monoclinic Sr4Ir3C5 (C2/m, No. 12) was studied in r²SCAN, where its width of hyperbolic range equals 0.72 eV and its mean interband ε2 from 800 to 2500 nm equals 9.1.

Within r²SCAN, rhombohedral Sc4RhCu2Ag (R-3m, No. 166) is found to have a width of hyperbolic range of 0.00 eV and a mean interband ε2 from 800 to 2500 nm of 21.

rhombohedral Sn3S4 (R-3m, No. 166) was studied in r²SCAN+rVV10, where its width of hyperbolic range equals 0.00 eV and its mean interband ε2 from 800 to 2500 nm equals 20.

Within r²SCAN, tetragonal BaPdAuGa2 (P4/nmm, No. 129) is found to have a width of hyperbolic range of 0.00 eV and a mean interband ε2 from 800 to 2500 nm of 43.

hexagonal FeNi (P63/mmc, No. 194) was studied in r²SCAN, where its width of hyperbolic range equals 0.00 eV and its mean interband ε2 from 800 to 2500 nm equals 32.

monoclinic Ca2Ni2Ga (C2/c, No. 15) was studied in r²SCAN, where its width of hyperbolic range equals 0.00 eV and its mean interband ε2 from 800 to 2500 nm equals 40.

orthorhombic La2Ni2ZnGa3 (Cmmm, No. 65) was studied in r²SCAN, where its width of hyperbolic range equals 0.00 eV and its mean interband ε2 from 800 to 2500 nm equals 31.

NiPd2Se4 (C2/m) was studied in r²SCAN, where its width of hyperbolic range equals 0.00 eV and its mean interband ε2 from 800 to 2500 nm equals 58.

Within r²SCAN+rVV10, orthorhombic La3InSe2 (Immm, No. 71) is found to have a width of hyperbolic range of 0.00 eV and a mean interband ε2 from 800 to 2500 nm of 22.

monoclinic Mg3Sc2TaN6 (C2/m, No. 12) was studied in r²SCAN, where its width of hyperbolic range equals 0.00 eV and its mean interband ε2 from 800 to 2500 nm equals 6.9.

Within r²SCAN, Mg8NiCu2 (C2/m) is found to have a width of hyperbolic range of 0.00 eV and a mean interband ε2 from 800 to 2500 nm of 39.

ScPd (Pnma) was studied in r²SCAN, where its width of hyperbolic range equals 0.00 eV and its mean interband ε2 from 800 to 2500 nm equals 38.

tetragonal Hf2TiZn5 (I4/mmm, No. 139) was studied in r²SCAN, where its width of hyperbolic range equals 0.00 eV and its mean interband ε2 from 800 to 2500 nm equals 36.

Ni2RuPd (P4/mmm) was studied in r²SCAN, where its width of hyperbolic range equals 0.00 eV and its mean interband ε2 from 800 to 2500 nm equals 96.

La2NiAu (Pmn21) was studied in r²SCAN, where its width of hyperbolic range equals 0.00 eV and its mean interband ε2 from 800 to 2500 nm equals 39.

Within r²SCAN, tetragonal ZrPtGa5 (P4/mmm, No. 123) is found to have a width of hyperbolic range of 0.00 eV and a mean interband ε2 from 800 to 2500 nm of 34.